Computed values

18H-CSi by DFT (r2SCAN) → gap slope with pressure 0.4 meV/GPa, calculated gap slope with log volume -0.09 eV, calculated least direct gap slope with log volume -0.35 eV, hydrostatic bulk modulus 228 GPa [observed: CSi (3C, F-43m): pressure slope of the gap -4 meV/GPa (indirect gap, initial slope at zero pressure, corrected for TO(X) phonon shift, optical absorption), bulk modulus 227 GPa (Raman)]
CaO6Ru2 (No. 162) by DFT (r2SCAN) → gap slope with pressure -8.3 meV/GPa, calculated gap slope with log volume 0.81 eV, calculated least direct gap slope with log volume 0.62 eV, log moment slope with log volume 0.26, hydrostatic bulk modulus 97.9 GPa